Calculated properties

When a loss peak (mostly the O-H stretch of weakly hydrogen-bonded OH bonded to Si; the lower in wavenumber of 2 such) in the infrared difference spectrum (after less before, reacting groups only, field normal to the surface, 20 cm-1 line width) of the step O-HfI3* + H → O-HfI2* + HI (earlier: HfI4 binds at O-H and loses I as HI) on α-cristobalite SiO₂(101) surface with 4.9 single silanol groups per nm² (in-plane cell area of 1.6 nm²) is calculated with r2SCAN+rVV10 (remark: such values missed their lab check in r2SCAN+rVV10; the product may have lower forms), the harmonic wavenumber is 3617 cm-1.